{"formula": "In4AlP3Bi2", "sg": "I-4m2", "xc": "PBEsol", "lowest optical phonon at the zone centre (negative if imaginary) [cm⁻¹]": 22.30}
{"formula": "C7H8Se", "sg": "P21", "case": "external pressure of 0.5 GPa", "xc": "r²SCAN+D3(BJ)", "lowest optical phonon at the zone centre (negative if imaginary) [cm⁻¹]": 31.99}
{"formula": "Co2NiPd", "sg": "P21/m", "xc": "PBEsol", "lowest optical phonon at the zone centre (negative if imaginary) [cm⁻¹]": 81.54}
{"formula": "Zr2TiNbSi4", "sg": "Pm", "xc": "MACE-MPA-0 (machine-learned potential)", "lowest optical phonon at the zone centre (negative if imaginary) [cm⁻¹]": 126.0}
{"formula": "Pt4Co4Ga", "sg": "I4/mmm", "xc": "MACE-MPA-0 (machine-learned potential)", "lowest optical phonon at the zone centre (negative if imaginary) [cm⁻¹]": 89.64}
{"formula": "HfNbMnFe", "sg": "F-43m", "xc": "r²SCAN", "lowest optical phonon at the zone centre (negative if imaginary) [cm⁻¹]": 199.5}
{"formula": "Mg3CdPbO6", "sg": "R3m", "xc": "PET-OMat-S (machine-learned potential)", "lowest optical phonon at the zone centre (negative if imaginary) [cm⁻¹]": 44.61}
{"formula": "HgInPSe", "sg": "R3m", "xc": "SOGGA", "lowest optical phonon at the zone centre (negative if imaginary) [cm⁻¹]": 28.80}
{"formula": "Hf3SSe5", "sg": "P31m", "xc": "rev-vdW-DF2", "lowest optical phonon at the zone centre (negative if imaginary) [cm⁻¹]": 54.82}
{"formula": "CdRhF6", "sg": "P-31c", "xc": "MACE-MPA-0 (machine-learned potential)", "lowest optical phonon at the zone centre (negative if imaginary) [cm⁻¹]": 68.53}
{"formula": "Co4AgFe", "sg": "Pmm2", "xc": "MACE-MPA-0 (machine-learned potential)", "lowest optical phonon at the zone centre (negative if imaginary) [cm⁻¹]": 80.06}
{"formula": "IrTeBr", "sg": "P3m1", "xc": "vdW-DF2", "lowest optical phonon at the zone centre (negative if imaginary) [cm⁻¹]": 91.84}
{"formula": "Sr3MgO", "sg": "Pm-3m", "xc": "vdW-DF2", "lowest optical phonon at the zone centre (negative if imaginary) [cm⁻¹]": 84.86}
{"formula": "Pd4AuCuSn4", "sg": "Pm", "xc": "PET-OMat-S (machine-learned potential)", "lowest optical phonon at the zone centre (negative if imaginary) [cm⁻¹]": 22.12}
{"formula": "RhNiAgTi3", "sg": "Amm2", "xc": "MACE-MPA-0 (machine-learned potential)", "lowest optical phonon at the zone centre (negative if imaginary) [cm⁻¹]": -71.86}
{"formula": "Sc5Au3", "sg": "P4/mmm", "xc": "PBEsol", "lowest optical phonon at the zone centre (negative if imaginary) [cm⁻¹]": 47.47}
{"formula": "Ni2Cu2InSn", "sg": "P-6m2", "xc": "PET-OMat-S (machine-learned potential)", "lowest optical phonon at the zone centre (negative if imaginary) [cm⁻¹]": 14.37}
{"formula": "RbReF6", "sg": "Fm-3m", "xc": "SevenNet-0 (machine-learned potential)", "lowest optical phonon at the zone centre (negative if imaginary) [cm⁻¹]": 25.16}
{"formula": "PtAg3", "sg": "P63/mmc", "case": "started as Cmcm", "xc": "PBEsol", "lowest optical phonon at the zone centre (negative if imaginary) [cm⁻¹]": -36.95}
{"formula": "C20H18", "sg": "C2", "case": "at 1.5 GPa", "xc": "rVV10", "lowest optical phonon at the zone centre (negative if imaginary) [cm⁻¹]": 53.67}
{"formula": "TlCuGa2Te4", "sg": "I-42m", "xc": "PET-OMat-S (machine-learned potential)", "lowest optical phonon at the zone centre (negative if imaginary) [cm⁻¹]": 20.18}
{"formula": "Mg2CuAlSe4", "sg": "I-42m", "xc": "PET-OMat-S (machine-learned potential)", "lowest optical phonon at the zone centre (negative if imaginary) [cm⁻¹]": 68.52}
{"formula": "NbPt6Sn", "sg": "P4/mmm", "xc": "HSE06", "lowest optical phonon at the zone centre (negative if imaginary) [cm⁻¹]": 63.49}
{"formula": "AuSbTe2", "sg": "Amm2", "xc": "PET-MAD-S 1.6 (machine-learned potential)", "lowest optical phonon at the zone centre (negative if imaginary) [cm⁻¹]": 70.06}